* rhombohedral BaTiO₃ (R3m, No. 160), carbon substituting for barium: HSE06 (remark: not converged with the cell's size) emission width at 300 K (hole capture at charge +1) 0.71 eV